| formula | symmetry | functional | result |
|---|---|---|---|
| Li2Rh3B2 | Pbam | DFT (r2SCAN) | enthalpy of formation -0.53 eV per atom |
| tetragonal Hf-W-In compound Hf2WIn | P4/mmm, #123 | DFT (r2SCAN) | 5d-projected electron count per Hf site in the occupied bands 3.0; hafnium 5d band centre (filled states only, Fermi level at zero) -2.03 eV; 5d-projected electron count per W site in the occupied bands 5.1; tungsten 5d band centre (filled states only, Fermi level at zero) -1.71 eV; 5s-projected electron count per In site in the occupied bands 1.1; indium 5s band centre (filled states only, Fermi level at zero) -6.31 eV |
| trigonal SrGaNpO6 (strontium gallium neptunium oxide) | P-31c, #163 | DFT (r2SCAN) | calculated minimum direct band gap with spin-orbit coupling 1.07 eV |
| hexagonal GdYO2 (gadolinium yttrium oxide) | P63/mmc, #194 | DFT (r2SCAN) | largest magnetic moment from the spin density integrated over an atomic sphere 6.91 μ_B |
| tetragonal Ni-Cu-Al compound NiCu2Al3 | P4/mmm, #123 | DFT (r2SCAN) | mean atomic volume 12.5 Å³ per atom |
| triclinic Cu3K2Ge5O14 | P-1, #2 | r2SCAN+U | Vzz at the K nucleus 1.87 ×10²¹ V/m²; η of the EFG at K 0.95; abs(CQ) for K 2.72 MHz; maximum potassium nuclear quadrupole resonance (NQR) frequency 1.55 MHz |
| Sc2Mg3Ag4 | P-3m1 | DFT (r2SCAN) | wavelength of the reflectance dip 440 nm; dip reflectivity R_dip 42 % |
| triclinic Ba2CmMoO6 | P-1, #2 | r2SCAN+U | abs(CQ) for Mo 3.50 MHz; maximum molybdenum nuclear quadrupole resonance (NQR) frequency 1.04 MHz |